Calculated properties

| Crystal | Symmetry | System | Method | Result | experimental value |
|---|---|---|---|---|---|
| Pt₂Pd₃Ge₂Si₃ | P3m1 | - | WC | near-Fermi-level density of states (DOS, window half-width ≈ 0.2 eV) 0.407 states/eV per atom | - |
| IrNiSi2 | Pmn21 | - | optB88-vdW | near-Fermi-level density of states (DOS, window half-width ≈ 0.2 eV) 0.196 states/eV per atom | - |
| ordered Ta₀.₆Nb₀.₄C | R3̄m | +1% isotropic strain within the (0001) plane | revPBE | near-Fermi-level density of states (DOS, window half-width ≈ 0.2 eV) 0.346 states/eV per atom | - |
| HfTaSe4 | - | sheet, -2% biaxial strain in its plane | LDA | near-Fermi-level density of states (DOS, window half-width ≈ 0.2 eV) 0.364 states/eV per atom | - |
| TaHf₄C₂N₃ | R3̄m | (0001)-plane biaxial strain: +2.4%, cell clamped out of plane | LDA | near-Fermi-level density of states (DOS, window half-width ≈ 0.2 eV) 0.286 states/eV per atom; strain energy per atom 27.13 meV/atom; mean biaxial stress (tension positive) 15.31 GPa | - |
| ilmenite TiFeO₃ | R3̄ | - | PBEsol | near-Fermi-level density of states (DOS, window half-width ≈ 0.2 eV) 0.442 states/eV per atom; spin polarization around the Fermi energy -100 %; maximum local spin moment 3.567 μB | ordered moment 4 μB (ilmenite, for Fe) |
| BAlPSb | Pmm2 | - | PBE | near-Fermi-level density of states (DOS, window half-width ≈ 0.2 eV) 0.302 states/eV per atom; average Fermi velocity 5.791 10⁵ m/s | - |
| CoTi | Pm3̄m | - | PBEsol | near-Fermi-level density of states (DOS, window half-width ≈ 0.2 eV) 1.088 states/eV per atom; average Fermi velocity 3.242 10⁵ m/s; spin polarization around the Fermi energy 13.28 %; maximum local spin moment 0.720 μB | - |
| SrRuSe₃ | Pm3̄m | - | LDA | near-Fermi-level density of states (DOS, window half-width ≈ 0.2 eV) 1.848 states/eV per atom | - |
| MoFeB | P6̄2m | - | PBEsol | near-Fermi-level density of states (DOS, window half-width ≈ 0.2 eV) 0.542 states/eV per atom; spin polarization around the Fermi energy 4.87 %; maximum local spin moment 1.123 μB | - |
| RbPdIn | F-43m | at 1.5 GPa | PBE | near-Fermi-level density of states (DOS, window half-width ≈ 0.2 eV) 0.520 states/eV per atom; average Fermi velocity 4.320 10⁵ m/s | - |
| ZrTa3Si4 | Pmm2 | - | LDA | near-Fermi-level density of states (DOS, window half-width ≈ 0.2 eV) 0.455 states/eV per atom | - |